DFT results

DFT (r2SCAN) predicts that Ta$_{2}$O$_{5}$ [P2/m] has a mean Ta Bader volume of 9.2 Å3 and a mean O Bader volume of 13.9 Å3.
DFT (r2SCAN) predicts that Sr$_{5}$V$_{3}$O$_{12}$F [P6$_{3}$/m] has a mean Sr Bader volume of 17.0 Å3, a mean V Bader volume of 7.5 Å3, a mean O Bader volume of 16.3 Å3 and a mean F Bader volume of 19.3 Å3.
DFT (r2SCAN) predicts that Mg$_{7}$IrPt$_{2}$ [P3m1] has a mean Mg Bader volume of 6.7 Å3, a mean Ir Bader volume of 47.6 Å3 and a mean Pt Bader volume of 47.0 Å3.
r²SCAN+rVV10 gives BaZrSeS$_{2}$ [P4/mmm] a mean Ba Bader volume of 28.4 Å3, a mean Zr Bader volume of 12.2 Å3, a mean Se Bader volume of 32.6 Å3 and a mean S Bader volume of 29.4 Å3.
DFT (r2SCAN) predicts that CrRh$_{3}$Ga$_{2}$ [Cmmm] has a mean Cr Bader volume of 10.2 Å3, a mean Rh Bader volume of 16.6 Å3 and a mean Ga Bader volume of 10.9 Å3.
DFT (r2SCAN) gives Ba$_{2}$PdAg [P2$_{1}$/m] a mean Ba Bader volume of 31.6 Å3, a mean Pd Bader volume of 35.8 Å3 and a mean Ag Bader volume of 34.8 Å3.
r²SCAN+rVV10 gives Ga2Te3 [C2/m] a mean Ga Bader volume of 17.6 Å3 and a mean Te Bader volume of 40.8 Å3.
DFT (r2SCAN) predicts that ZrFe4Zn [F-43m] has a mean Zr Bader volume of 13.8 Å3, a mean Fe Bader volume of 13.6 Å3 and a mean Zn Bader volume of 14.4 Å3.
DFT (r2SCAN) predicts that Rb$_{3}$IF$_{8}$ [P6$_{3}$mc] has a mean Rb Bader volume of 25.5 Å3, a mean I Bader volume of 11.8 Å3 and a mean F Bader volume of 16.1 Å3.
r²SCAN+rVV10 predicts that C$_{11}$H$_{10}$N$_{2}$ [P$\bar{1}$] has a mean C Bader volume of 10.7 Å3, a mean H Bader volume of 6.7 Å3 and a mean N Bader volume of 13.7 Å3.
r²SCAN+rVV10 predicts that C$_{3}$H$_{11}$AlOSi [C2/c] has a mean Al Bader volume of 4.5 Å3, a mean H Bader volume of 8.7 Å3, a mean Si Bader volume of 4.0 Å3, a mean C Bader volume of 14.4 Å3 and a mean O Bader volume of 16.2 Å3.
r²SCAN+U predicts that Li$_{2}$Fe(CO$_{3}$)(PO$_{4}$) [P$\bar{1}$] has a mean Li Bader volume of 3.3 Å3, a mean Fe Bader volume of 7.7 Å3, a mean C Bader volume of 3.4 Å3, a mean P Bader volume of 2.7 Å3 and a mean O Bader volume of 15.4 Å3.
DFT (r2SCAN) predicts that Ag$_{5}$Zn$_{4}$In [P4/mmm] has a mean Ag Bader volume of 18.2 Å3, a mean Zn Bader volume of 13.2 Å3 and a mean In Bader volume of 20.1 Å3.
DFT (r2SCAN) predicts that Ti$_{2}$Nb$_{2}$VB$_{6}$ [Cmmm] has a mean Ti Bader volume of 9.1 Å3, a mean Nb Bader volume of 13.6 Å3, a mean V Bader volume of 8.7 Å3 and a mean B Bader volume of 9.5 Å3.
DFT (r2SCAN) predicts that Ca$_{2}$RhIr$_{3}$Ge$_{4}$ [P$\bar{4}$m2] has a mean Ca Bader volume of 13.1 Å3, a mean Rh Bader volume of 19.3 Å3, a mean Ir Bader volume of 24.0 Å3 and a mean Ge Bader volume of 15.5 Å3.
DFT (r2SCAN) predicts that CaMoON$_{2}$ [P1] has a mean Ca Bader volume of 11.9 Å3, a mean Mo Bader volume of 9.7 Å3, a mean O Bader volume of 12.6 Å3 and a mean N Bader volume of 13.7 Å3.
DFT (r2SCAN) gives Li10AuN3 [P-6m2] a mean Li Bader volume of 3.6 Å3, a mean Au Bader volume of 46.1 Å3 and a mean N Bader volume of 31.4 Å3.
r²SCAN+U predicts that FeZrSbO$_{6}$ [P312] has a mean Fe Bader volume of 7.5 Å3, a mean Zr Bader volume of 10.4 Å3, a mean Sb Bader volume of 8.7 Å3 and a mean O Bader volume of 12.9 Å3.
r²SCAN+U gives CrP$_{2}$O$_{6}$ [C2/c] a mean Cr Bader volume of 10.2 Å3, a mean P Bader volume of 2.8 Å3 and a mean O Bader volume of 15.1 Å3.
r²SCAN+rVV10 gives FrGdTe$_{2}$ [R$\bar{3}$m] a mean Fr Bader volume of 44.2 Å3, a mean Gd Bader volume of 19.2 Å3 and a mean Te Bader volume of 49.1 Å3.
DFT (r2SCAN) gives Ruddlesden–Popper Sr$_{4}$Ru$_{3}$O$_{10}$ [Cmce] a mean Sr Bader volume of 15.9 Å3, a mean Ru Bader volume of 10.3 Å3 and a mean O Bader volume of 12.3 Å3.
DFT (r2SCAN) gives Ba2HgF6 [Immm] a mean Ba Bader volume of 23.8 Å3, a mean Hg Bader volume of 18.4 Å3 and a mean F Bader volume of 15.1 Å3.
DFT (r2SCAN) predicts that Ag$_{5}$Sb$_{3}$ [Cmmm] has a mean Ag Bader volume of 18.9 Å3 and a mean Sb Bader volume of 24.6 Å3.
DFT (r2SCAN) predicts that SrLa$_{2}$Mg$_{3}$ [P4/mmm] has a mean Sr Bader volume of 25.2 Å3, a mean La Bader volume of 33.5 Å3 and a mean Mg Bader volume of 35.9 Å3.